Simulation summary

Calculations on the reaction HfCp(OMe)3 → Hf(C5H5)(OMe)2* + OMe* (HfCp(OMe)3 = (cyclopentadienyl)trimethoxohafnium) on amorphous HfO2 film surface with an areal OH density of 6.7/nm² (in-plane cell area 1.19 nm²) with ωB97M-V//r2SCAN+rVV10 (remark: not checked against measurements; one patch of a glass that a learned potential made) yield a reaction energy before product desorption, relative to the separated reactants of -2.49 eV. Calculations on an In atom (with a share of the trapped electrons; neighbours O at 2.06, 2.13 and 2.22 Å; nearest metal Zn at 2.92 Å; 5.11 Å from the defect) at interstitial H (charge -1; as a hydroxyl; nearest metals Zn at 2.3 Å, In at 2.6 Å, In at 2.7 Å, In at 2.8 Å and Ga at 2.9 Å) in low-density amorphous structure of InGaZnO4 at 4.75 grams per cubic centimetre with LAK on r2SCAN geometries (remark: such values missed their lab check, which had only other elements; a learned potential made the glass; metals trap two of the electrons, and in HSE06 such forms are almost never as stable as charge +1; includes a lasting rearrangement of the glass) yield a ¹¹⁵In nuclear quadrupole coupling constant (C_Q) of 253 MHz and an electric field gradient asymmetry parameter of 0.77. Calculations on cyclo[C(CHCH)CCCHCHCH](ads) on Mo(321) with rev-vdW-DF2 yield a net atoms-in-molecules (AIM) charge of the adsorbate of -2.38 e, an adsorption-induced work function change at a coverage of one adsorbate per 1.11 nm² of -0.45 eV and a highest harmonic vibrational frequency of the adsorbate of 3088 1/cm. Calculations on the band of the scissor of CH2 bonded to C and N (mixed with the antisymmetric deformation of CH3 bonded to N; the higher in wavenumber of 2 such; 2 modes per cell) at the reacting site after the step O-H* + Hf(NEtMe)4 → O-Hf(NEtMe)3* + HNEtMe on amorphous SiO2 surface model (OH coverage = 4.1 nm⁻²) (1.5 nm² per periodic cell) with r2SCAN+rVV10 (remark: such values missed their lab check in r2SCAN+rVV10; one small patch, and a learned potential made the glass; the product may have lower forms) yield a lower end of the band's harmonic frequency range of 1507 1/cm and a harmonic frequency ω of the band's highest-frequency mode of 1512 1/cm. Calculations on a freestanding 1.41 nm thick membrane with (10-10) surface orientation, made of hexagonal Ru (P6_3/mmc) (12-atomic-layer slab, Ru termination on both sides, each cut 0.78 Å above the adjacent layer, 300 K, current ∥ [0001]) with RPBE on rescaled r2SCAN geometries (remark: not checked against measurements; functionals differ widely on its moments) yield a Sharvin conductance per unit width with EF shifted by -0.2 eV of 19.0 G₀/nm, a Sharvin conductance per unit width with EF shifted by -0.1 eV of 19.8 G₀/nm, a Sharvin conductance per unit width with EF shifted by +0.1 eV of 19.8 G₀/nm and a Sharvin conductance per unit width with EF shifted by +0.2 eV of 21.5 G₀/nm. Calculations on an O atom (in Cl2MoO; bonded to Mo) of reacted MoO2Cl2 (split into Cl2MoO (on N) and O (on Si)) on Si(100)-(2×1) with one NH2 and one H coadsorbed on each dimer in a non-alternating arrangement along the row (surface coverage 0.85 nm⁻²) with r2SCAN+rVV10 (remark: other products may be lower) yield a bond length d(O-Mo) of 1.65 Å and a height relative to the topmost heavy atom of the surface before adsorption of 2.0 Å. Calculations on Si2H6 adsorbed on a β-Si3N4(0001) surface terminated with 6.0 NH2 nm⁻² and 6.0 NH nm⁻² (associative (non-dissociative) adsorption at 0.67 nm⁻²) with ωB97M-V//r2SCAN+rVV10 (remark: not checked against measurements) yield an adsorption energy E_ads (negative = exothermic) of -0.42 eV. Calculations on the gas-phase dissociative electron attachment e⁻ + Co(CO)(NO)(PF3) → Co(CO)(PF3)⁻ + NO with ωB97M-V//ωB97X-D3(BJ) (remark: not checked against measurements; spin-contaminated; a ground state's spin is unsure) yield a minimum energy thermochemically required for the reaction at 0 K of 0.81 eV. Calculations on decomposition of adsorbed Co(CO)2(NO) to adsorbed Co(CO)2 and adsorbed NO on Co/Si-terminated CoSi(100) with r2SCAN+rVV10//rev-vdW-DF2 (remark: the same calculation in rev-vdW-DF2 missed its lab check; no saddle was found on the path; the slab's lower magnetic state isn't used) yield a maximum energy along the proposed reaction path, relative to the adsorbed reactant of 0.23 eV.